compound	symmetry	system	experimental value	method	result
chalcopyrite AgInTe2	-	-	-	PBE	energy difference ΔE with respect to the R3m phase -50.72 meV/atom
Hf2ZrTiO8	P-42m	-	-	PBEsol0	computed minimum direct band gap 5.886 eV
CoAl3	P4/mmm	+2.4% biaxial strain in the (001) plane	-	MEAM (force field)	E_strained − E_unstrained 9.453 meV/atom; average in-plane stress (tensile positive) 4.355 GPa
Ca2TiSnO6	Fm-3m	-	-	MACE-MPA-0+D3(BJ) (machine-learned potential)	Voigt–Reuss–Hill shear modulus 60.16 GPa; Young's modulus (Voigt–Reuss–Hill average) 161.9 GPa; elastic stiffness constant C11 331.9 GPa; elastic stiffness constant C12 96.02 GPa; elastic stiffness constant C44 36.97 GPa; ν_H 0.345
ZnCdSi2O6	Cm	+0.75% biaxial strain in the (010) plane	-	PBE+D3	conduction-band effective mass 0.30 mₑ
Ti2SiGe	Pmmm	-3% uniaxial strain along [001]	-	PBEsol	electronic density of states near the Fermi level (within about 0.2 eV) 0.573 states/eV per atom; E_strained − E_unstrained 2.619 meV/atom; axial stress under uniaxial loading (tensile positive) -1.736 GPa
PdIn2	Immm	-	-	PET-OMat-S (machine-learned potential)	V/N 20 Å³ per atom
3R-GaSe	-	-1% biaxial strain in the (0001) plane	GaSe (phase not stated): hole mass 0.5 m_e (density-of-states, approximate value, p-type, Hall constant)	PBE+D3(BJ)	reciprocal of the direction-averaged inverse hole effective mass 0.238 mₑ; E_strained − E_unstrained 1.894 meV/atom; average in-plane stress (tensile positive) -1.144 GPa